{"formula": "AgBr8", "sg": "C2/m", "xc": "r2SCAN", "transparency bandwidth above the lowest plasmon energy [eV]": 0.28, "spectral bandwidth of optical hyperbolicity [eV]": 0.65, "C*_ab": 11, "lightness index L*": 64, "colour coordinate a*": -4, "yellowness (b*)": 10}
{"formula": "Ca2AuN", "sg": "Cmcm", "xc": "r2SCAN+rVV10", "transparency bandwidth above the lowest plasmon energy [eV]": 0.00, "spectral bandwidth of optical hyperbolicity [eV]": 0.66, "C*_ab": 0.00, "lightness index L*": 73, "colour coordinate a*": 0.00, "yellowness (b*)": 0.00}
{"formula": "MgHf2S4", "sg": "P2/m", "xc": "r2SCAN", "transparency bandwidth above the lowest plasmon energy [eV]": 0.67, "spectral bandwidth of optical hyperbolicity [eV]": 0.89, "C*_ab": 26, "lightness index L*": 42, "colour coordinate a*": 16, "yellowness (b*)": -21}
{"formula": "CaLuC4", "sg": "I41/amd", "xc": "r2SCAN", "transparency bandwidth above the lowest plasmon energy [eV]": 1.80, "spectral bandwidth of optical hyperbolicity [eV]": 0.30, "C*_ab": 65, "lightness index L*": 73, "colour coordinate a*": 20, "yellowness (b*)": 62}
{"formula": "D022 TaPd3", "sg": "I4/mmm", "xc": "r2SCAN", "transparency bandwidth above the lowest plasmon energy [eV]": 0.00, "spectral bandwidth of optical hyperbolicity [eV]": 0.00, "C*_ab": 5, "lightness index L*": 78, "colour coordinate a*": 3, "yellowness (b*)": -3}
{"formula": "HgIn2NbF6", "sg": "R-3", "xc": "r2SCAN+rVV10", "transparency bandwidth above the lowest plasmon energy [eV]": 1.51, "spectral bandwidth of optical hyperbolicity [eV]": 3.23, "C*_ab": 2, "lightness index L*": 80, "colour coordinate a*": 1, "yellowness (b*)": 2}
{"formula": "CuIn2Se4", "sg": "I-4", "xc": "r2SCAN+rVV10", "transparency bandwidth above the lowest plasmon energy [eV]": 0.00, "spectral bandwidth of optical hyperbolicity [eV]": 0.00, "C*_ab": 14, "lightness index L*": 53, "colour coordinate a*": -3, "yellowness (b*)": -14}
{"formula": "Li15Cu8Sn6", "sg": "R-3m", "xc": "r2SCAN", "transparency bandwidth above the lowest plasmon energy [eV]": 0.00, "spectral bandwidth of optical hyperbolicity [eV]": 0.27, "C*_ab": 25, "lightness index L*": 75, "colour coordinate a*": -6, "yellowness (b*)": 24}